Simulation summary

MACE-MPA-0 (machine-learned potential) gives Pt_{Ni} (11-fold site) in Ni5 Si2 [P2/m, #10] (1 in 20) a substitution energy of -0.1 eV.
hybrid DFT (HSE06) gives As2 Ga1 Y6 [P6̄2m, #189] a calculated band gap of 0.0 eV.
OFR2 gives O5 Sc6 [C2/m, #12] a volume of 12 Å³ per atom.
DFT (PBEsol) gives RhPt2Bi4 [C2/m] a density of states within about 0.4 eV of the Fermi level of 0.495 states/eV per atom.
DFT (r2SCAN) predicts that a neutral Zn vacancy (site 2 of 3) in SrMg2Zn9 [C2/m] (36-atom cell) has a density of states within about 0.4 eV of the Fermi level of 0.284 states/eV per atom.
DFT (PBEsol) gives a (1 0 0) slab of Au3 Co1 Ni2 Sn6 [C2/m, #12] (19.0 Å film) a density of states within about 0.2 eV of the Fermi level of 0.580 states/eV per atom.
hybrid DFT (HSE06) gives Al1 Co2 U2 [P4/mbm, #127] a calculated band gap of 0.0 eV.
hybrid DFT (HSE06) predicts that Ge2 O8 Ta1 Y1 [I4̄, #82] has a lattice constant a of 4.859 Å and a lattice constant c of 10.68 Å.